Formula & Symmetry & Functional & Largest shear thickness coupling k2 [%] & Largest clamped film e31f [C/m²] & Largest harvesting figure [GPa] \\
\hline
RbBi(SCN)4 & P21212 & DFT (r2SCAN) & 1.1 & 0.10 & 0.09 \\
BaSrMgWO6 & #216 & DFT (r2SCAN) & 0.9 & 0.43 & 0.84 \\
Y4Zr3O12 & P1 & DFT (r2SCAN) & 1.7 & 0.73 & 2.6 \\
Ba3Sb2P & #189 & r²SCAN+rVV10 and r²SCAN & 0.1 & 0.04 & 0.02 \\
MgHg2S3 & #44 & r²SCAN+rVV10 and r²SCAN & 10.0 & 0.70 & 3.7 \\
SrLaFeRuO6 & Pc & r²SCAN+U and HSE06 & 0.2 & 0.24 & 0.26 \\
SrTi2O5 & C2 & DFT (r2SCAN) & 2.4 & 0.86 & 2.6 \\
ordered MgTe0.25Se0.5S0.25 & #115 & r²SCAN+rVV10 and r²SCAN & 4.2 & 0.27 & 1.2 \\
Cd4TeSe2S & I-42m & r²SCAN+rVV10 and r²SCAN & 2.3 & 0.23 & 0.6 \\
PbSnTe2 & #160 & r²SCAN+rVV10 and r²SCAN & 18.9 & 1.12 & 3.4 \\
SrVTeO6 & P312 & r²SCAN and HSE06 & 0.7 & 0.30 & 0.73 \\
Ti2Ni2GaBi & #122 & DFT (r2SCAN) & 1.6 & 0.66 & 1.6 \\
K2S5 (dipotassium pentasulfide) & #19 & r²SCAN+rVV10 and r²SCAN & 0.3 & 0.07 & 0.09 \\
MgAl2Te2Se2 & #5 & r²SCAN+rVV10 and r²SCAN & 1.2 & 0.24 & 0.81 \\
IOF3 (iodine oxytrifluoride) & #19 & r²SCAN+rVV10 and r²SCAN & 4.0 & 0.31 & 1.0 \\
SrBi4Si3O13 & #173 & DFT (r2SCAN) & 2.5 & 0.54 & 1.3 \\
AlZrSbO6 & #102 & DFT (r2SCAN) & 1.1 & 0.53 & 1.9 \\
RhGeS & #4 & DFT (r2SCAN) & 0.0 & 0.15 & 0.1 \\
RbZnPO4 (rubidium zinc phosphate) & #4 & DFT (r2SCAN) & 1.8 & 0.30 & 1.5 \\
LaSiO3F & #190 & DFT (r2SCAN) & 8.9 & 1.00 & 9.1 \\
Li2CdSiS4 & #31 & DFT (r2SCAN) & 4.3 & 0.34 & 1.7 \\
Ga5P3Te2S & #25 & DFT (r2SCAN) & 1.0 & 0.15 & 0.22 \\
AgGaTeS & #9 & r²SCAN+rVV10 and r²SCAN & 2.6 & 0.34 & 1.3 \\
SrCaMgAsP & #36 & r²SCAN+rVV10 and r²SCAN & 9.5 & 0.91 & 5.8 \\
Hf3Pd4Bi4 & #121 & DFT (r2SCAN) & 0.1 & 0.11 & 0.06 \\
ZnCr2O7 (zinc bichromate) & #4 & DFT (r2SCAN) & 8.7 & 0.32 & 2.3 \\
La2GeMoO8 & #82 & DFT (r2SCAN) & 16.0 & 1.55 & 16.0 \\
defect chalcopyrite zinc gallium telluride & - & r²SCAN+rVV10 and r²SCAN & 0.1 & 0.07 & 0 \\
NaI3O8 & #81 & DFT (r2SCAN) & 23.3 & 0.84 & 6.1 \\
Cu2FeSnS4 (copper iron tin sulphide) & #111 & r²SCAN+U and PBEsol+U & 0.3 & 0.13 & 0.1 \\
ScIn(AsO4)2 & #119 & DFT (r2SCAN) & 1.0 & 0.33 & 1.1 \\
monoclinic gallium sesquiselenide & - & DFT (r2SCAN) & 0.6 & 0.14 & 0.2 \\